Calculated properties

Task: estimate the DFT-r2SCAN result for Mg2ZnS3 (Cmc21).
Answer: average volume per atom 21.6 Å^3/atom

Q: What does DFT-r2SCAN give for a neutral Fe vacancy (V_Fe) in Pt₄Fe (I4/m, no. 87)?
A: The vacancy-induced change in total magnetic moment is -2.82 μ_B.

Q: What does DFT-r2SCAN give for Al₆Fe₆Y (Immm, no. 71)?
A: The bulk modulus is 119 GPa.

Q: What does DFT-r2SCAN give for a neutral Ni vacancy (V_Ni) in NiCaSi₂ (Cmcm, no. 63)?
A: The vacancy-induced change in total magnetic moment is 0.00 μ_B.

Q: What does r2SCAN, harmonic give for TbRhSn (P-62m)?
A: The r2SCAN-calculated lowest optical vibrational frequency at Γ (minus sign for imaginary modes) is 81 1/cm, the ω_max(Γ) (r2SCAN, no LO-TO splitting) is 186 1/cm, the DFT (r2SCAN) frequency of the lowest-lying period-doubling lattice mode (imaginary taken as negative) is 47 1/cm, the r²SCAN minimum phonon frequency (negative if imaginary, otherwise set to 0) is 0 1/cm, the maximum phonon frequency (r2SCAN) is 199 1/cm and the r2SCAN phonon frequency averaged over all modes is 115 1/cm.

Task: estimate the r2SCAN+rVV10 result for Nb₅Se₂ (I4/mmm, no. 139).
Answer: E_form -0.53 eV per atom

Q: What does DFT-HSE06 give for AuLiS (Fddd, no. 70)?
A: The calculated band-gap energy is 2.22 eV.

Q: What does HSEsol give for Al₈Cu₄Ag₃RbTe₁₆ (I-4, no. 82)?
A: The E_form is -0.46 eV per atom.

Q: What does DFT-r2SCAN give for NiZnLa₂O₆ (R-3, no. 148)?
A: The E_form is -2.55 eV per atom.

Q: What does the study of a defect (r2SCAN+rVV10, against HSE06's band edges) give for the Na interstitial (Naᵢ) in HgAg₂GeTe₂Se₂ (C2, no. 5)?
A: The defect formation energy at mid-gap under the most favorable growth conditions is 0.74 eV and the interstitial E_f at EF = Eg/2 (elemental chemical potential) is -1.35 eV.

Q: What does DFT-r2SCAN give for YBi2O4Cl (P4/mmm)?
A: The bulk modulus is 77 GPa.

Q: What does r2SCAN+rVV10 give for Nb₂Ni₄O₉ (Pbcn, no. 60)?
A: The largest atomic magnetic moment is 1.60 μ_B, the magnetization is 0.00 T and the min(E_non-FM) − EFM is -26 meV per magnetic atom.

Task: estimate the RPBE result for Ni₂As (Cmc2₁, no. 36) (remark: −0.87 eV on another face).
Answer: adsorption energy of atomic sulfur at the GGA-RPBE level -1.514 eV

Q: What does r2SCAN+rVV10 give for the (112) surface of AgCu2PTe4 (I-42m)?
A: The E_surf is 0.46 J/m².

Task: estimate the the study of a defect in DD-RSH-CAM (with r2SCAN's lattice and size correction) result for the Ag interstitial (Agᵢ) in delafossite AlCuO₂ (R-3m, no. 166).
Answer: DD-RSH-CAM donor ionization energy 0.82 eV, EA − E_VBM of the defect (DD-RSH-CAM) 3.82 eV and min(ET − EV, EC − ET) for the deepest defect level in DD-RSH-CAM 0.82 eV

Q: What does DD-r2SCANH with spin-orbit coupling give for Ba₄B₁₁O₂₀F (Cmc2₁, no. 36)?
A: The offset of the lowest direct gap above the band gap computed with DD-r²SCANH is 0.00 eV.